Relaxed structures from a DFT study of interstitial H near the interface of HfSiO4 on Si(001)

They can include metastable forms and reference structures, such as a clean host or a free molecule. Learned potentials proposed many of the starting structures, and made any amorphous part.

A periodic cell (H5Hf19O88Si123, charge -1), relaxed in r2SCAN:
235
Lattice="10.8885 0 0 0 10.8885 0 -1.2979 0.0441 32.6726" pbc="T T T"
O 9.257 1.442 0.141
O 1.211 3.95 0.066
O 3.598 6.827 0.067
Si 4.832 5.782 0.425
Si 5.628 10.254 0.427
Si 0.254 5.236 0.454
Si 8.112 2.511 0.631
Si 7.439 8.666 0.618
Si 10.36 0.358 0.688
Si 2.288 2.897 0.748
Si 2.554 7.935 0.717
Si 9.332 4.197 1.731
Si 6.483 1.25 1.757
Si 6.456 6.888 1.786
Si 3.845 9.545 1.843
Si 3.851 4.167 1.901
Si 9.194 9.585 1.881
Si 1.048 1.428 2.045
Si 1.107 6.742 2.056
Si 5.198 2.702 3.148
Si 7.892 5.507 3.087
Si 2.474 0.013 3.229
Si 10.564 8.19 3.222
Si 7.858 0.043 3.277
Si 10.586 2.864 3.291
Si 5.129 8.169 3.275
Si 2.511 5.447 3.384
Si 6.566 4.106 4.499
Si 3.811 1.405 4.577
Si 9.226 1.445 4.603
Si 9.193 6.837 4.566
Si 1.085 9.545 4.571
Si 6.502 9.552 4.621
Si 1.084 4.123 4.688
Si 3.826 6.849 4.696
Si 10.617 0.055 5.921
Si 5.22 5.451 5.945
Si 5.15 0.046 5.964
Si 2.449 2.731 5.986
Si 7.882 2.792 5.959
Si 10.578 5.514 5.965
Si 2.428 8.219 5.99
Si 7.867 8.19 5.968
Si 1.077 1.381 7.344
Si 6.52 1.418 7.308
Si 3.824 4.119 7.305
Si 9.242 4.14 7.342
Si 1.052 6.865 7.329
Si 3.79 9.584 7.349
Si 9.252 9.577 7.286
Si 6.532 6.823 7.352
Si 7.885 0.041 8.648
Si 2.438 5.489 8.644
Si 2.435 0.043 8.727
Si -0.283 2.764 8.694
Si 5.176 2.776 8.678
Si 7.895 5.487 8.729
Si -0.288 8.239 8.682
Si 5.153 8.202 8.698
Si 3.827 1.43 10.043
Si 9.217 1.394 10.036
Si 1.105 4.138 10.036
Si 3.762 6.841 10.044
Si 6.542 9.575 10.042
Si 6.515 4.121 10.079
Si 9.257 6.883 10.056
Si 1.063 9.568 10.083
Si -0.316 0.052 11.412
Si 5.186 0.067 11.394
Si 7.86 2.727 11.43
Si 2.495 2.805 11.402
Si -0.253 5.519 11.385
Si 5.132 5.501 11.407
Si 2.417 8.189 11.442
Si 7.893 8.226 11.432
Si 1.096 1.439 12.682
Si 9.245 4.149 12.679
Si 3.821 9.593 12.724
Si 3.83 4.149 12.839
Si 1.058 6.842 12.845
Si 6.49 6.861 12.755
Si 9.241 9.585 12.828
Si 6.495 1.384 12.859
Si 2.416 0.048 14.029
Si -0.204 2.86 13.996
Si 7.83 5.429 14.033
Si 5.188 8.294 14.127
Si 7.87 0.026 14.234
Si 2.467 5.506 14.213
Si -0.358 8.17 14.207
Si 5.154 2.769 14.254
Si 9.335 1.524 15.32
Si 1.126 9.568 15.44
Si 3.667 1.389 15.503
Si 1.065 4.152 15.533
Si 9.111 6.732 15.454
Si 3.876 6.912 15.51
Si 6.607 4.103 15.583
Si 6.547 9.518 15.693
Si -0.127 0.242 16.627
Si 5.62 5.913 16.697
Si 8.394 3.062 16.83
Si 2.752 8.524 16.82
Si 4.908 10.806 16.818
Si 2.04 2.476 16.898
Si -0.362 5.444 16.892
Si 7.354 7.542 16.854
O 9.354 4.294 17.331
O 0.011 7.063 17.301
O 0.906 1.317 17.409
O 3.858 9.657 17.518
H 9.959 10.396 17.632
O 5.349 0.831 18.114
O 8.207 2.078 18.097
H 5.211 5.569 18.082
H 0.494 5.125 18.232
O 2.227 8.11 18.312
O 2.442 2.965 18.39
O 7.62 7.541 18.484
Hf 0.542 7.117 19.178
O 3.135 0.614 19.63
Si 4.761 0.984 19.607
O -0.33 0.428 19.838
O 9.903 8.527 19.784
Hf 3.204 9.365 19.848
Hf 8.829 1.711 19.942
Hf 1.507 2.072 19.951
O 9.769 5.866 19.97
O -0.139 3.226 20.139
O 5.074 2.424 20.244
O 4.186 7.723 20.217
O 7.499 0.376 20.294
O 4.329 5.032 20.265
O 1.945 6.239 20.254
Hf 8.236 7.288 20.334
O 1.269 9.206 20.259
O 8.304 3.615 20.468
Si -0.226 9.81 20.487
O 5.192 10.516 20.46
Si 9.699 4.373 20.697
Si 3.474 6.339 20.748
Si 4.216 3.6 21.003
O 2.678 3.144 21.092
O 7.584 8.976 21.266
Si 6.606 10.347 21.426
O 7.036 6.207 21.648
O 1.37 0.939 21.886
O 3.139 9.736 22.047
O 9.323 1.631 22.108
O -0.6 9.869 22.059
O 9.96 4.731 22.268
O 3.533 6.5 22.346
O 9.269 7.351 22.353
O 4.882 3.856 22.499
O 6.896 0.546 22.647
O 5.717 9.223 22.601
Si 2.648 0.271 22.701
O 3.822 1.323 22.924
Si 8.002 1.645 23.113
Si 9.643 6.019 23.209
Hf 7.316 7.983 23.175
Hf -0.196 0.376 23.292
Hf 6.541 5.025 23.29
Hf 4.088 8.157 23.273
O 7.317 3.084 23.361
O 5.708 6.932 23.866
O 8.235 5.858 24.046
O 2.042 7.983 24.012
O 1.836 10.883 24.096
Hf 4.565 2.66 24.181
O 0.019 6.157 24.188
O 8.881 0.967 24.348
O 7.824 9.1 24.665
Si 1.319 6.801 24.874
O 5.682 1.296 25.008
O -0.248 10.001 24.95
O 3.955 9.162 25.145
O 5.614 4.363 25.167
O 2.428 5.655 25.21
O 3.006 3.1 25.323
Hf 1.725 9.414 25.702
Hf 8.845 10.294 25.776
Si 2.523 4.376 26.196
O 0.949 7.661 26.199
Si 5.902 1.077 26.569
Si 4.518 9.24 26.665
O 7.434 0.652 26.918
O -1.064 1.166 26.945
O 1.065 4.261 26.929
O 5.651 8.147 27.056
O 5.043 10.708 27.053
Hf 5.707 4.399 27.187
O 1.203 10.614 27.211
O 5.623 2.47 27.309
O 3.584 4.595 27.439
O 8.979 9.163 27.404
O 3.16 9.077 27.52
O 7.624 4.701 27.723
Si 0.203 0.76 27.806
O 1.126 2.001 28.389
O 5.189 6.126 28.637
Si 5.798 7.635 28.612
Hf 8.403 1.082 28.665
Hf 0.598 4.083 28.772
O 9.568 3.199 28.879
Si 8.47 8.88 28.899
O 3.531 0.83 29.05
Si 8.644 4.591 28.973
O 7.382 7.666 28.993
O -0.925 5.604 29.051
O -0.593 0.288 29.176
O 7.837 10.255 29.467
Si 2.306 1.683 29.568
O 5.245 3.788 29.553
O 1.618 5.706 29.634
O 4.906 8.548 29.584
Hf 3.348 9.759 29.641
Hf 3.684 5.032 29.687
O 7.181 2.064 29.786
O -1.09 8.499 29.82
O 2.406 3.296 29.883
O 1.611 8.765 29.917
O 7.722 4.547 30.318
Si 6.552 3.391 30.425
Hf 0.178 7.01 30.387
O 1.571 0.667 30.607
Hf 0.193 10.097 30.735
O 3.85 10.255 31.548
O 3.975 5.389 31.579
O -0.95 6.102 31.717
H 6.572 8.305 31.924
O 6.122 3.195 31.963
O -1.037 10.795 32.046
O 0.404 8.425 32.052
H 1.694 2.237 32.329

A periodic cell (H5Hf19O88Si123, charge -1), relaxed in r2SCAN:
235
Lattice="10.8885 0 0 0 10.8885 0 -1.2979 0.0441 32.6726" pbc="T T T"
O 9.246 1.431 0.127
O 1.204 3.938 0.051
O 3.588 6.813 0.052
Si 0.248 5.224 0.445
Si 4.824 5.772 0.421
Si 5.626 10.246 0.43
Si 8.104 2.5 0.624
Si 7.432 8.652 0.61
Si 10.35 0.348 0.678
Si 2.279 2.885 0.735
Si 2.55 7.923 0.715
Si 9.325 4.185 1.72
Si 6.478 1.24 1.752
Si 6.448 6.876 1.778
Si 3.841 9.532 1.837
Si 3.844 4.152 1.889
Si 9.188 9.572 1.869
Si 1.04 1.415 2.032
Si 1.101 6.728 2.047
Si 5.189 2.688 3.138
Si 7.884 5.493 3.076
Si 10.556 8.177 3.211
Si 2.465 10.888 3.217
Si 7.853 0.029 3.266
Si 10.578 2.849 3.276
Si 5.122 8.155 3.267
Si 2.503 5.431 3.37
Si 6.559 4.092 4.487
Si 3.803 1.39 4.565
Si 9.22 1.43 4.589
Si 9.186 6.823 4.553
Si 1.077 9.53 4.559
Si 6.497 9.538 4.609
Si 1.076 4.107 4.671
Si 3.817 6.832 4.682
Si 5.143 0.031 5.949
Si 10.609 0.04 5.907
Si 7.874 2.776 5.944
Si 5.21 5.435 5.93
Si 10.571 5.495 5.947
Si 2.439 2.716 5.97
Si 2.419 8.2 5.975
Si 7.859 8.175 5.954
Si 1.068 1.366 7.327
Si 6.512 1.402 7.292
Si 3.815 4.101 7.288
Si 9.234 4.123 7.324
Si 1.044 6.843 7.309
Si 6.522 6.807 7.334
Si 3.783 9.567 7.33
Si 9.245 9.561 7.271
Si 7.878 0.027 8.632
Si 2.428 5.468 8.626
Si 2.427 0.025 8.703
Si -0.293 2.748 8.678
Si 5.166 2.759 8.66
Si 7.882 5.467 8.706
Si -0.296 8.215 8.659
Si 5.145 8.185 8.679
Si 3.814 1.411 10.019
Si 9.207 1.38 10.022
Si 1.095 4.119 10.02
Si 3.755 6.822 10.021
Si 9.245 6.859 10.03
Si 6.533 9.559 10.023
Si 6.509 4.1 10.059
Si 1.054 9.548 10.05
Si -0.313 0.037 11.381
Si 5.177 0.054 11.372
Si 7.856 2.719 11.42
Si 2.472 2.767 11.381
Si -0.282 5.487 11.36
Si 5.122 5.477 11.383
Si 2.412 8.178 11.408
Si 7.885 8.204 11.407
Si 1.051 1.434 12.672
Si 9.281 4.084 12.688
Si 6.476 6.846 12.73
Si 3.818 9.575 12.699
Si 6.485 1.368 12.841
Si 3.811 4.12 12.801
Si 1.046 6.819 12.787
Si 9.223 9.586 12.789
Si 2.408 0.042 13.982
Si 7.821 5.386 13.98
Si -0.077 2.936 14.05
Si 2.484 5.529 14.135
Si -0.332 8.192 14.144
Si 5.191 8.295 14.117
Si 7.873 0.024 14.218
Si 5.133 2.75 14.234
Si 9.376 1.528 15.223
Si 9.043 6.82 15.342
Si 1.132 9.576 15.415
Si 3.646 1.357 15.486
Si 3.877 6.918 15.479
Si 6.594 4.085 15.56
Si 6.544 9.522 15.681
Si 1.434 4.417 15.891
Si -0.148 0.245 16.586
Si -0.541 5.39 16.578
Si 5.61 5.901 16.674
Si 8.381 2.982 16.76
Si 2.741 8.517 16.804
Si 4.89 10.79 16.817
Si 2.057 2.43 16.936
H 2.291 5.203 16.934
Si 7.328 7.542 16.86
O 9.364 4.233 17.218
O 0.876 1.309 17.386
O 3.841 9.641 17.542
H 9.945 10.397 17.603
O -0.012 6.472 17.68
O 5.322 0.825 18.114
O 8.225 2.074 18.089
H 5.208 5.561 18.063
O 2.107 8.17 18.286
O 2.476 2.855 18.452
O 7.639 7.517 18.484
Hf 0.558 7.214 19.333
Si 4.757 0.977 19.615
O 3.135 0.593 19.675
O 9.878 8.579 19.809
Hf 3.191 9.374 19.844
O -0.316 0.456 19.859
Hf 8.831 1.73 19.938
Hf 1.504 2.063 20.006
O 9.809 5.881 20.057
O 4.151 7.701 20.127
O -0.122 3.254 20.154
O 7.52 0.377 20.299
O 5.068 2.414 20.26
O 4.313 5.015 20.26
O 1.922 6.215 20.297
Hf 8.233 7.273 20.345
O 1.254 9.212 20.318
O 8.318 3.631 20.475
Si -0.242 9.85 20.524
O 5.208 10.508 20.459
Si 9.713 4.379 20.746
Si 3.481 6.334 20.734
Si 4.212 3.591 21.018
O 2.675 3.144 21.144
O 7.584 8.966 21.27
Si 6.619 10.346 21.427
O 7.037 6.205 21.657
O 1.378 0.922 21.911
O 9.335 1.646 22.116
O 3.153 9.723 22.052
O -0.621 9.89 22.092
O 9.952 4.706 22.328
O 3.569 6.532 22.322
O 9.276 7.346 22.371
O 4.887 3.859 22.507
O 6.91 0.544 22.649
O 5.722 9.222 22.608
Si 2.663 0.255 22.719
O 3.835 1.309 22.933
Si 8.012 1.648 23.117
Si 9.641 6.017 23.24
Hf 7.323 7.983 23.187
Hf -0.186 0.388 23.326
Hf 6.54 5.022 23.311
Hf 4.105 8.164 23.299
O 7.32 3.085 23.368
O 5.713 6.934 23.885
O 2.055 7.975 24.027
O 8.228 5.871 24.068
O 1.851 10.871 24.115
Hf 4.571 2.654 24.189
O 0.018 6.166 24.213
O 8.888 0.974 24.358
O 7.826 9.108 24.668
Si 1.328 6.798 24.891
O 5.69 1.29 25.014
O -0.241 10.005 24.968
O 5.614 4.36 25.171
O 2.433 5.644 25.21
O 3.966 9.174 25.157
O 3.007 3.09 25.324
Hf 1.739 9.409 25.725
Hf 8.848 10.296 25.789
Si 2.525 4.366 26.199
O 0.964 7.655 26.218
Si 5.909 1.078 26.576
Si 4.528 9.244 26.677
O 7.44 0.653 26.925
O -1.058 1.161 26.949
O 1.065 4.253 26.928
O 5.661 8.151 27.061
O 5.048 10.712 27.066
Hf 5.708 4.4 27.199
O 1.208 10.609 27.226
O 5.624 2.471 27.308
O 3.584 4.589 27.44
O 8.978 9.155 27.406
O 3.165 9.075 27.521
O 7.627 4.698 27.726
Si 0.206 0.758 27.815
O 1.129 1.999 28.393
O 5.187 6.128 28.634
Si 5.802 7.634 28.617
Hf 8.407 1.08 28.675
Hf 0.599 4.08 28.774
O 9.568 3.193 28.883
Si 8.472 8.875 28.904
Si 8.646 4.586 28.977
O -0.923 5.597 29.048
O 7.385 7.66 29
O 3.537 0.831 29.052
O -0.591 0.285 29.182
O 5.249 3.792 29.542
O 7.839 10.25 29.468
Si 2.31 1.681 29.571
O 1.62 5.702 29.63
O 4.908 8.549 29.584
Hf 3.681 5.031 29.688
Hf 3.349 9.761 29.652
O 7.176 2.062 29.783
O -1.085 8.495 29.819
O 2.408 3.294 29.886
O 1.617 8.76 29.92
O 7.723 4.542 30.32
Si 6.549 3.389 30.423
Hf 0.181 7.006 30.391
O 1.577 0.658 30.604
Hf 0.196 10.089 30.738
O 3.851 10.253 31.548
O 3.976 5.383 31.576
O -0.953 6.093 31.709
H 6.559 8.294 31.913
O 6.111 3.188 31.956
O -1.045 10.789 32.034
O 0.398 8.418 32.051
H 1.684 2.226 32.316

A periodic cell (H5Hf19O88Si123, charge +1), relaxed in r2SCAN:
235
Lattice="10.8885 0 0 0 10.8885 0 -1.2979 0.0441 32.6726" pbc="T T T"
O 9.251 1.451 0.139
O 1.218 3.955 0.061
O 3.601 6.834 0.064
Si 4.831 5.788 0.433
Si 0.259 5.237 0.455
Si 5.633 10.263 0.451
Si 8.106 2.521 0.627
Si 7.442 8.671 0.62
Si 10.353 0.368 0.689
Si 2.293 2.9 0.741
Si 2.556 7.941 0.72
Si 9.335 4.2 1.729
Si 6.489 1.258 1.766
Si 6.464 6.89 1.787
Si 3.854 4.166 1.902
Si 3.849 9.546 1.853
Si 9.198 9.588 1.882
Si 1.054 1.43 2.039
Si 1.113 6.742 2.058
Si 7.903 5.511 3.09
Si 2.48 0.018 3.229
Si 5.203 2.706 3.153
Si 10.571 8.193 3.221
Si 7.866 0.045 3.279
Si 10.592 2.865 3.285
Si 5.138 8.168 3.277
Si 2.518 5.446 3.383
Si 6.578 4.106 4.498
Si 3.82 1.404 4.581
Si 9.239 1.443 4.599
Si 9.209 6.838 4.572
Si 1.095 9.545 4.567
Si 6.512 9.551 4.622
Si 1.093 4.12 4.685
Si 3.838 6.845 4.694
Si 10.629 0.053 5.915
Si 5.234 5.449 5.942
Si 5.16 0.043 5.966
Si 2.459 2.732 5.987
Si 7.895 2.788 5.954
Si 10.598 5.51 5.969
Si 2.442 8.217 5.981
Si 7.877 8.191 5.97
Si 1.087 1.376 7.339
Si 6.537 1.413 7.305
Si 3.842 4.116 7.303
Si 9.255 4.133 7.336
Si 1.086 6.859 7.328
Si 3.801 9.575 7.347
Si 9.269 9.577 7.283
Si 6.545 6.818 7.351
Si 7.907 0.043 8.649
Si 2.443 0.034 8.718
Si -0.268 2.762 8.69
Si 5.193 2.771 8.673
Si 2.483 5.495 8.656
Si 7.907 5.474 8.723
Si -0.271 8.224 8.664
Si 5.168 8.195 8.698
Si 3.841 1.418 10.023
Si 9.231 1.403 10.045
Si 1.128 4.142 10.015
Si 9.281 6.864 10.037
Si 6.564 9.565 10.028
Si 6.53 4.111 10.082
Si 3.818 6.83 10.085
Si 1.072 9.547 10.065
Si -0.309 0.028 11.39
Si 5.209 0.061 11.367
Si 2.517 2.811 11.367
Si -0.234 5.504 11.373
Si 2.429 8.184 11.436
Si 7.917 8.198 11.405
Si 7.869 2.738 11.451
Si 5.208 5.488 11.471
Si 1.124 1.422 12.61
Si 9.277 4.156 12.704
Si 3.859 9.576 12.687
Si 3.847 4.123 12.838
Si 1.064 6.826 12.833
Si 6.617 6.844 12.83
Si 9.212 9.574 12.799
Si 6.493 1.378 12.851
Si 2.482 0.093 13.948
Si -0.234 2.75 13.941
Si 5.204 8.253 14.088
Si 2.485 5.501 14.191
Si 8.017 5.452 14.213
Si -0.316 8.226 14.17
Si 7.813 10.86 14.219
Si 5.178 2.764 14.269
Si 9.32 1.406 15.284
Si 1.193 9.625 15.309
Si 1.116 4.008 15.398
Si 3.676 1.375 15.513
Si 3.917 6.878 15.475
Si 6.642 4.091 15.608
Si 9.129 7.05 15.657
Si 6.424 9.522 15.691
Si -0.096 0.174 16.583
Si 5.62 5.883 16.729
Si 2.678 8.453 16.683
Si 8.322 2.861 16.794
Si 2.04 2.413 16.887
O 10.164 6.523 16.944
Si 7.213 7.644 16.939
Si 4.752 10.715 16.869
Si -0.217 4.946 17.002
O 9.386 4.034 17.312
O 0.896 1.275 17.371
O 3.655 9.576 17.576
H 10.037 10.265 17.582
O 1.722 7.695 17.747
O 5.296 0.735 18.133
O 8.122 1.926 18.084
H 5.194 5.534 18.105
H 0.643 5.101 18.251
O 2.364 2.983 18.369
O 7.504 7.652 18.555
Hf 0.444 7.081 19.067
O 3.131 0.681 19.638
Si 4.757 1.041 19.617
O 9.917 8.504 19.709
O -0.332 0.426 19.789
O 3.961 7.707 19.782
Hf 8.802 1.664 19.933
O 9.698 5.829 19.861
Hf 1.483 2.092 19.973
O 1.318 9.209 19.966
O -0.166 3.243 20.095
Hf 3.276 9.5 20.079
O 5.056 2.499 20.206
O 4.201 5.064 20.2
O 1.771 6.286 20.217
O 7.454 0.36 20.306
O 8.268 3.57 20.423
Hf 8.195 7.293 20.367
Si -0.171 9.793 20.381
O 5.156 10.588 20.536
Si 3.365 6.407 20.577
Si 9.643 4.359 20.655
Si 4.179 3.654 20.995
O 2.648 3.176 21.097
O 7.591 8.992 21.312
Si 6.598 10.353 21.471
O 7.014 6.208 21.631
O 1.365 0.959 21.886
O -0.448 9.801 21.967
O 9.312 1.569 22.07
O 3.529 6.739 22.13
O 3.091 9.77 22.095
O 9.91 4.747 22.213
O 9.266 7.356 22.312
O 4.861 3.914 22.48
O 5.676 9.202 22.587
O 6.888 0.541 22.683
Si 2.627 0.338 22.755
O 3.824 1.36 22.906
Si 8.019 1.63 23.113
Si 9.645 6.031 23.178
Hf 7.318 7.967 23.203
Hf -0.204 0.304 23.276
O 7.358 3.088 23.328
Hf 6.553 4.987 23.312
Hf 4.115 8.142 23.376
O 5.684 6.908 23.879
O 8.233 5.905 24.022
O 2.069 7.973 24.031
O 1.809 0.036 24.127
O 0.033 6.16 24.132
Hf 4.539 2.697 24.207
O 8.91 0.959 24.332
O 7.802 9.129 24.642
Si 1.315 6.793 24.872
O -0.267 9.947 24.913
O 5.644 1.317 25.006
O 5.622 4.36 25.141
O 2.424 5.641 25.182
O 3.944 9.225 25.171
O 2.98 3.099 25.331
Hf 1.724 9.401 25.744
Hf 8.851 10.293 25.797
Si 2.505 4.383 26.206
O 0.931 7.642 26.195
Si 5.894 1.095 26.568
Si 4.501 9.279 26.701
O 7.425 0.654 26.893
O 9.807 1.156 26.93
O 1.047 4.287 26.927
O 5.633 8.178 27.059
O 5.024 10.746 27.077
Hf 5.701 4.423 27.221
O 1.154 10.61 27.201
O 5.632 2.495 27.295
O 3.578 4.609 27.427
O 8.968 9.14 27.392
O 3.126 9.096 27.518
O 7.614 4.729 27.725
Si 0.182 0.776 27.812
O 1.118 2.011 28.373
O 5.165 6.149 28.631
Si 5.782 7.654 28.617
Hf 8.381 1.095 28.664
Hf 0.585 4.097 28.777
O 9.555 3.209 28.863
Si 8.46 8.878 28.899
O 3.526 0.843 29.046
Si 8.638 4.605 28.976
O 7.367 7.67 28.991
O -0.93 5.613 29.053
O -0.615 0.311 29.178
O 7.821 10.26 29.439
O 5.249 3.816 29.526
Si 2.297 1.695 29.559
O 1.612 5.718 29.634
O 4.89 8.575 29.579
Hf 3.665 5.048 29.702
Hf 3.335 9.788 29.689
O 7.159 2.074 29.777
O -1.099 8.51 29.818
O 2.396 3.308 29.874
O 1.604 8.777 29.924
O 7.717 4.553 30.318
Si 6.541 3.404 30.423
Hf 0.175 7.023 30.4
O 1.566 0.666 30.589
Hf 0.176 10.105 30.737
O 3.973 5.391 31.584
O 3.846 10.277 31.571
O -0.951 6.108 31.72
H 6.57 8.316 31.922
O 6.108 3.201 31.957
O -1.051 10.806 32.041
O 0.399 8.437 32.059
H 1.702 2.242 32.322

A periodic cell (H5Hf19O88Si123, net moment 1 μB), relaxed in r2SCAN:
235
Lattice="10.8885 0 0 0 10.8885 0 -1.2979 0.0441 32.6726" pbc="T T T"
O 9.247 1.439 0.136
O 1.206 3.945 0.061
O 3.594 6.824 0.066
Si 4.827 5.781 0.43
Si 5.628 10.253 0.441
Si 0.252 5.231 0.452
Si 8.105 2.51 0.627
Si 7.434 8.659 0.618
Si 10.351 0.357 0.685
Si 2.282 2.892 0.743
Si 2.552 7.934 0.72
Si 9.329 4.191 1.729
Si 6.482 1.247 1.759
Si 6.453 6.881 1.789
Si 3.844 9.537 1.85
Si 3.847 4.158 1.897
Si 9.192 9.578 1.876
Si 1.044 1.421 2.041
Si 1.106 6.735 2.055
Si 5.194 2.694 3.146
Si 7.89 5.498 3.087
Si 2.469 0.005 3.227
Si 10.561 8.182 3.217
Si 7.858 0.035 3.273
Si 10.582 2.854 3.287
Si 5.127 8.158 3.278
Si 2.508 5.437 3.379
Si 6.564 4.094 4.496
Si 3.81 1.394 4.574
Si 9.226 1.432 4.598
Si 9.195 6.827 4.562
Si 1.083 9.532 4.567
Si 6.503 9.542 4.617
Si 1.083 4.111 4.681
Si 3.824 6.834 4.694
Si 10.614 0.039 5.915
Si 5.216 5.433 5.942
Si 5.149 0.033 5.957
Si 2.447 2.719 5.98
Si 7.88 2.777 5.952
Si 10.579 5.499 5.958
Si 2.426 8.204 5.985
Si 7.868 8.179 5.962
Si 1.077 1.363 7.331
Si 6.52 1.402 7.302
Si 3.821 4.098 7.307
Si 9.242 4.123 7.331
Si 1.056 6.844 7.322
Si 6.534 6.807 7.338
Si 3.793 9.567 7.34
Si 9.253 9.562 7.285
Si 7.884 0.027 8.646
Si 2.44 5.473 8.647
Si 2.434 0.025 8.712
Si -0.282 2.747 8.679
Si 5.174 2.751 8.677
Si 7.892 5.468 8.714
Si -0.289 8.211 8.672
Si 5.16 8.182 8.682
Si 3.825 1.396 10.039
Si 9.22 1.386 10.027
Si 1.098 4.115 10.027
Si 3.782 6.824 10.039
Si 9.252 6.856 10.047
Si 6.543 9.55 10.032
Si 6.514 4.106 10.066
Si 1.072 9.537 10.058
Si -0.312 0.017 11.372
Si 5.178 0.019 11.39
Si 7.857 2.724 11.42
Si 2.497 2.787 11.385
Si -0.271 5.485 11.378
Si 5.146 5.48 11.413
Si 2.439 8.177 11.425
Si 7.891 8.198 11.424
Si 1.106 1.388 12.629
Si 9.225 4.139 12.708
Si 6.49 1.36 12.815
Si 3.834 4.127 12.83
Si 1.08 6.807 12.791
Si 6.498 6.845 12.776
Si 3.84 9.541 12.758
Si 9.242 9.567 12.796
Si -0.225 2.767 13.933
Si 2.443 0.05 14.009
Si 7.826 5.443 14.104
Si -0.283 8.182 14.133
Si 5.167 2.736 14.223
Si 2.465 5.493 14.189
Si 5.196 8.227 14.196
Si 7.857 10.896 14.184
Si 9.324 1.456 15.294
Si 1.068 4.045 15.414
Si 9.147 6.858 15.431
Si 1.155 9.569 15.403
Si 3.675 1.388 15.504
Si 6.583 4.062 15.597
Si 3.85 6.853 15.576
Si 6.547 9.551 15.68
Si -0.126 0.198 16.608
Si -0.479 5.306 16.586
Si 8.362 2.973 16.792
Si 2.736 8.531 16.827
Si 4.897 10.804 16.83
Si 2.021 2.454 16.888
Si 5.106 5.355 16.875
Si 8.023 8.227 16.986
O 9.361 4.216 17.236
O 0.908 1.281 17.355
H 4.114 4.413 17.453
O 3.854 9.644 17.526
O 0.341 6.17 17.69
H 10.001 10.361 17.65
H 5.791 6.064 17.978
O 5.343 0.836 18.118
O 8.212 2.05 18.1
O 2.064 8.227 18.293
O 2.352 2.981 18.384
O 7.639 7.585 18.447
Hf 0.57 7.177 19.318
O 3.13 0.648 19.625
Si 4.762 1.01 19.612
O -0.323 0.46 19.846
O 9.891 8.572 19.773
Hf 3.176 9.423 19.894
Hf 8.825 1.729 19.958
Hf 1.495 2.102 19.988
O 9.783 5.893 19.995
O -0.139 3.268 20.14
O 4.139 7.743 20.103
O 5.069 2.457 20.234
O 4.315 5.055 20.247
O 7.498 0.389 20.297
O 1.928 6.263 20.335
O 8.3 3.643 20.448
Hf 8.212 7.291 20.35
O 1.25 9.218 20.354
Si -0.249 9.849 20.514
O 5.183 10.547 20.474
Si 9.69 4.396 20.712
Si 3.501 6.377 20.743
Si 4.219 3.63 21.009
O 2.679 3.179 21.1
O 7.573 8.988 21.258
Si 6.605 10.37 21.437
O 7.021 6.229 21.639
O 1.37 0.953 21.896
O 9.322 1.67 22.109
O 3.155 9.767 22.057
O -0.65 9.911 22.075
O 9.946 4.741 22.285
O 3.609 6.571 22.324
O 9.273 7.365 22.323
O 4.885 3.89 22.5
O 6.902 0.577 22.648
O 5.723 9.254 22.608
Si 2.652 0.301 22.721
O 3.823 1.358 22.92
Si 8.006 1.677 23.122
Si 9.645 6.046 23.207
Hf 7.332 8.011 23.189
Hf -0.197 0.401 23.32
Hf 6.533 5.048 23.323
Hf 4.116 8.2 23.323
O 7.322 3.119 23.367
O 5.726 6.973 23.897
O 8.233 5.913 24.039
O 2.067 8.002 24.019
O 1.84 10.906 24.11
Hf 4.563 2.687 24.198
O 0.023 6.204 24.172
O 8.889 1.002 24.354
O 7.835 9.145 24.654
Si 1.328 6.825 24.875
O 5.672 1.311 25.013
O -0.246 10.026 24.959
O 5.611 4.392 25.164
O 2.422 5.664 25.201
O 3.966 9.211 25.165
O 3.001 3.117 25.328
Hf 1.736 9.435 25.729
Hf 8.85 10.325 25.798
Si 2.516 4.394 26.203
O 0.954 7.68 26.2
Si 5.901 1.103 26.577
Si 4.523 9.271 26.69
O 7.436 0.685 26.919
O -1.063 1.179 26.949
O 1.058 4.28 26.93
O 5.652 8.171 27.064
O 5.051 10.736 27.077
Hf 5.702 4.429 27.208
O 1.196 10.629 27.223
O 5.612 2.501 27.299
O 3.578 4.62 27.439
O 8.971 9.175 27.404
O 3.155 9.101 27.523
O 7.62 4.721 27.73
Si 0.201 0.78 27.82
O 1.127 2.02 28.392
O 5.182 6.149 28.642
Si 5.796 7.655 28.622
Hf 8.4 1.103 28.678
Hf 0.593 4.1 28.778
O 9.562 3.212 28.883
Si 8.468 8.895 28.905
Si 8.641 4.606 28.981
O 7.38 7.681 29
O 3.537 0.851 29.055
O -0.928 5.617 29.054
O -0.596 0.309 29.185
O 5.245 3.813 29.542
O 7.834 10.271 29.466
Si 2.309 1.701 29.572
O 1.615 5.721 29.637
O 4.903 8.573 29.587
Hf 3.674 5.051 29.696
Hf 3.344 9.784 29.664
O 7.166 2.081 29.782
O -1.089 8.514 29.82
O 2.404 3.314 29.888
O 1.613 8.777 29.924
O 7.717 4.559 30.325
Si 6.543 3.408 30.427
Hf 0.174 7.022 30.395
O 1.577 0.672 30.601
Hf 0.193 10.105 30.738
O 3.976 5.394 31.584
O 3.847 10.268 31.562
O -0.951 6.104 31.718
H 6.561 8.298 31.922
O 6.111 3.2 31.962
O -1.042 10.8 32.043
O 0.401 8.431 32.057
H 1.688 2.231 32.325
